A sheet of SnSSe (+2% biaxial strain in its plane) was studied in RPBE+D3+SOC (remark: doubtful), where its ionization potential (IP) equals 6.31 eV.
Within DFT (LDA), tetragonal Pb₂HfTiO₆ (space group No. 123) is found to have a direction-averaged hole mass mh (harmonic mean) of 0.404 m0.
Within PET-MAD-S 1.6 (machine-learned potential), WC-type MoP ((0001) biaxial strain, ε∥ = -2.4%, ε⊥ = 0) is found to have a lowest optical-branch frequency at the BZ center (negative for an imaginary mode) of 370.2 1/cm.
Within PBE+D3(BJ), 1T-HfSe₂ (uniaxially strained by -0.8% along [11-20]) is found to have an energy relative to the unstrained structure of 0.581 meV per atom and a tension-positive uniaxial stress of -0.930 GPa.
orthorhombic CdHg₄STe₄ (space group No. 44) was studied in Stillinger-Weber (force field), where its bulk elastic modulus equals 46 GPa.
Within PBE0@PBE, monoclinic Ga₃P₂As (space group No. 9) is found to have a calculated bandgap of 2.77 eV.
Within DFT (LDA), ZrTe2 (space group P-3m1) (+2.25% biaxial strain in the (0001) plane) is found to have a calculated bandgap of 0.00 eV.
Sr2ZrPbO6 (space group Pmm2) was studied in HSE06@PBE, where its calculated minimum direct band gap equals 2.820 eV.
trigonal MnNi₂ (space group No. 164) was studied in DFT (LDA), where its stiffness matrix element C13 equals 156.0 GPa, its stiffness matrix element C33 equals 525.1 GPa, its stiffness matrix element C44 equals 112.9 GPa, its νH equals 0.310, its polycrystalline longitudinal elastic wave velocity vl equals 6.827 km/s and its shear sound speed (polycrystalline) equals 3.579 km/s.
orthorhombic HfSn₃O₈ (space group No. 21) ((001) biaxial strain, ε∥ = -2.25%, ε⊥ = 0) was studied in DFT (r2SCAN), where its avg. NN distance rNN equals 2.023 angstrom, its smallest first-neighbour distance of hafnium equals 2.025 angstrom and its first-shell Hf bond distance (max.) equals 2.092 angstrom.
Within DFT-PBE, rhombohedral ZnAl (space group No. 166) ((0001) biaxial strain, ε∥ = +3%, ε⊥ = 0) is found to have an avg. NN distance rNN of 2.805 angstrom, a smallest first-neighbour distance of zinc of 2.805 angstrom and a first-shell Zn bond distance (max.) of 2.958 angstrom.
orthorhombic Co₂PtSi₆ (space group No. 71) was studied in SevenNet-l3i5 (machine-learned potential), where its lowest optical-branch frequency at the BZ center (negative for an imaginary mode) equals 87.51 1/cm.